We ran rev-vdW-DF2 on Cl_Si in Mo₃Si(110) (Si termination, depth 3.2 Å) and found that its vertical offset of Cl above the highest atoms of the clean substrate is -2.61 Å, its off-site relaxation distance of chlorine is 0.63 Å, its shortest Cl–Mo distance is 2.36 Å, its Bader charge on Cl is -0.76 e and its largest shift in a host atom's position is 0.22 Å.

When Cl adsorbed on Ru(0001) (Cl coverage 1.7 atoms/nm², lowest-energy site) is calculated with rev-vdW-DF2, the vertical offset of Cl above the highest atoms of the clean substrate is 1.94 Å, the shortest Cl–Ru distance is 2.49 Å and the Bader charge on Cl is -0.44 e.

When Cl_Si in CoSi₂(110) (Co/Si-terminated, site depth 1.9 Å) is calculated with rev-vdW-DF2, the vertical offset of Cl above the highest atoms of the clean substrate is -1.78 Å, the off-site relaxation distance of chlorine is 0.11 Å, the shortest Cl–Co distance is 2.19 Å, the Bader charge on Cl is -0.48 e and the largest shift in a host atom's position is 0.32 Å.

We ran rev-vdW-DF2 on Cl filling a single Ni vacancy 4.4 Å beneath the δ-Ni₂Si(100) surface with Ni termination (indexed with b < a < c) (remark: metastable, as a structure with a displaced host atom lies lower) and found that its vertical offset of Cl above the highest atoms of the clean substrate is -3.84 Å, its off-site relaxation distance of chlorine is 0.58 Å, its shortest Cl–Ni distance is 2.34 Å, its shortest Cl–Si distance is 2.61 Å, its Bader charge on Cl is -0.58 e and its largest shift in a host atom's position is 0.56 Å.

We ran rev-vdW-DF2 on Cl in place of one Pd atom 1.9 Å below the Pd(100) surface (remark: metastable, as the impurity lies over 1 eV lower away from the site) and found that its vertical offset of Cl above the highest atoms of the clean substrate is -2.25 Å, its off-site relaxation distance of chlorine is 0.32 Å, its shortest Cl–Pd distance is 2.58 Å, its Bader charge on Cl is -0.31 e and its largest shift in a host atom's position is 0.07 Å.

We ran rev-vdW-DF2 on atomic Cl on the Si-terminated C54-TiSi2(111) surface (axes a < b < c, 1.5 Cl atoms/nm², most stable site) (remark: the clean surface is partly reconstructed) and found that its vertical offset of Cl above the highest atoms of the clean substrate is 1.46 Å, its shortest Cl–Si distance is 2.27 Å, its shortest Cl–Ti distance is 2.69 Å and its Bader charge on Cl is -0.70 e.

When Cl in place of one Si atom in the top plane of the Ni/Si-terminated NiSi(010) surface (axes b < a < c, Cl relaxes off the site) is calculated with rev-vdW-DF2, the vertical offset of Cl above the highest atoms of the clean substrate is 1.45 Å, the off-site relaxation distance of chlorine is 1.74 Å, the shortest Cl–Ni distance is 2.21 Å, the Bader charge on Cl is -0.50 e and the largest shift in a host atom's position is 0.11 Å.

We ran rev-vdW-DF2 on atomic Cl on the Al/Ni-terminated NiAl(110) surface (1.4 Cl atoms/nm², most stable site) and found that its vertical offset of Cl above the highest atoms of the clean substrate is 1.74 Å, its shortest Cl–Al distance is 2.32 Å, its shortest Cl–Ni distance is 2.48 Å and its Bader charge on Cl is -0.69 e.

We ran rev-vdW-DF2 on the Cl_Ta defect 3.3 Å beneath the Si-terminated (10-12) surface of TaSi₂ (structural relaxation displaces chlorine from the site) (remark: a host atom moved far off its site; metastable, as a structure with a displaced host atom lies over 1 eV lower) and found that its vertical offset of Cl above the highest atoms of the clean substrate is -2.56 Å, its off-site relaxation distance of chlorine is 1.16 Å, its shortest Cl–Si distance is 2.41 Å, its shortest Cl–Ta distance is 2.58 Å, its Bader charge on Cl is -0.75 e and its largest shift in a host atom's position is 1.42 Å.

When Cl replacing one Rh atom at a depth of 3.3 Å in Si-terminated RhSi(011) (MnP structure) (b < a < c setting, Cl relaxes off-site) is calculated with rev-vdW-DF2 (remark: a whole plane shifted sideways, so it may depend on the slab's size), the vertical offset of Cl above the highest atoms of the clean substrate is -3.37 Å, the off-site relaxation distance of chlorine is 0.86 Å, the shortest Cl–Rh distance is 2.31 Å, the shortest Cl–Si distance is 2.38 Å, the Bader charge on Cl is -0.69 e and the largest shift in a host atom's position is 0.75 Å.

When Ir(100) with one Ir atom 1.8 Å below the surface replaced by Cl is calculated with rev-vdW-DF2 (remark: the real surface reconstructs, unlike this one; metastable, as the impurity lies over 1 eV lower away from the site), the vertical offset of Cl above the highest atoms of the clean substrate is -2.18 Å, the off-site relaxation distance of chlorine is 0.60 Å, the shortest Cl–Ir distance is 2.34 Å, the Bader charge on Cl is -0.24 e and the largest shift in a host atom's position is 0.13 Å.

We ran rev-vdW-DF2 on Cl/Al₃Sc(111) (Al–Sc-terminated surface) (Cl coverage 1.1 atoms/nm², lowest-energy site) and found that its vertical offset of Cl above the highest atoms of the clean substrate is 1.78 Å, its shortest Cl–Al distance is 2.46 Å, its shortest Cl–Sc distance is 2.54 Å and its Bader charge on Cl is -0.82 e.

We ran rev-vdW-DF2 on Cl in place of one Al atom in the top plane of the Al-terminated Al3Ti(110) surface (Cl relaxes off the site) and found that its vertical offset of Cl above the highest atoms of the clean substrate is 1.13 Å, its off-site relaxation distance of chlorine is 1.94 Å, its shortest Cl–Al distance is 2.22 Å, its shortest Cl–Ti distance is 2.63 Å, its Bader charge on Cl is -0.82 e and its largest shift in a host atom's position is 0.21 Å.

We ran rev-vdW-DF2 on Cl in place of one Mo atom 0.7 Å below the stepped Mo(321) surface (Cl relaxes off the site) (remark: run without spin, though it may be magnetic; metastable, as the impurity lies lower away from the site) and found that its vertical offset of Cl above the highest atoms of the clean substrate is 1.08 Å, its off-site relaxation distance of chlorine is 2.06 Å, its shortest Cl–Mo distance is 2.49 Å, its Bader charge on Cl is -0.63 e and its largest shift in a host atom's position is 0.11 Å.

We ran rev-vdW-DF2 on substitutional Cl at the Rh site 2.3 Å below the Al/Rh-terminated RhAl(110) surface (remark: metastable, as the impurity lies over 1 eV lower away from the site) and found that its vertical offset of Cl above the highest atoms of the clean substrate is -1.49 Å, its off-site relaxation distance of chlorine is 0.76 Å, its shortest Cl–Al distance is 2.55 Å, its shortest Cl–Rh distance is 2.55 Å, its Bader charge on Cl is -0.90 e and its largest shift in a host atom's position is 0.48 Å.